compound, space group, method, remark, bulk modulus K [GPa]
Sc4BSb2, "I4/mmm, no. 139", N12, -, 79
Ti3Cu5Al2, P4/mmm, SevenNet-0 (machine-learned potential), -, 120
L12 ZrIr3, -, DFT (r2SCAN), -, 291
Ba3Mg2Cu2As4, "P-3m1, no. 164", DFT (r2SCAN), -, 54
Pt3Ni3Cd2, "Pmmm, no. 47", MACE-MPA-0 (machine-learned potential), -, 150
CaBiSe2F, "P4/nmm, no. 129", SevenNet-l3i5 (machine-learned potential), -, 46
BeZnTe2, Pna21, MACE-MPA-0 (machine-learned potential), -, 54
Y3InN, "Pm-3m, no. 221", SevenNet-l3i5 (machine-learned potential), -, 80
Ta2WMoCo8, "P3m1, no. 156", DFT (r2SCAN), -, 212
NiSe2, Pa-3, DFT-PBEsol, -, 110
SrY2H8, "P4/mmm, no. 123", SevenNet-l3i5 (machine-learned potential), -, 41
Zr4N3, C2/m, DFT (r2SCAN), -, 210
MgNi6Ga, P4/mmm, DFT-PBEsol, -, 176
CrCd3, Pm-3m, DFT-PBEsol, not the ground state, 75
L10 VPt, -, DFT-PBEsol, -, 270
Ag2Cu3PdSn2, "Pm, no. 6", PET-OMat-S (machine-learned potential), -, 95